Calculated properties

PBE run on tetragonal ordered Hf0.25Zr0.75O2 (I-42m) finished: highest zone-centre vibration of the computed cell = 688.5 cm⁻¹, energy of mixing from ZrO2 and HfO2 in the P42/nmc structure = 0.614 meV/atom
r2SCAN+D3(BJ)-ATM run on orthorhombic MoNbSe4 (Pmma), isolated sheet, 1 layer finished: work function = 5.64 eV